Compound  Symmetry  System  Method  d<sub>NN</sub>(O–P) at q = 0 [Å]  d<sub>NN</sub>(O–Al) at q = -2 [Å]
InAlP<sub>2</sub>  P-4m2  O<sub>i</sub> defect  HSE06  1.60  1.83